DFT results

crystal, space group, system, method, mean interatomic distance between cesium and its 9 nearest neighbouring atoms [angstrom]
CsRbCd2SbBi, "Pmm2, no. 25", "m/n superlattice, m = 1, n = 1", r²SCAN, 3.916